DFT results

compound	space group	case	theory	remark	result
triclinic KO4S	No. 2	neutral V_O (site 1 of 4), 24-atom simulation cell, with respect to the elemental phases	LDA	doubtful: it includes the strain energy of another functional's geometry	ΔEf -0.11 eV
rhombohedral ordered ZnS0.25Se0.25Te0.5	No. 160	neutral S_Te (site 1 of 2), 32-atom supercell	HSE06	-	theoretical largest Eg near the Fermi energy 1.353 eV; theoretical E_gap (HOMO-LUMO) 1.353 eV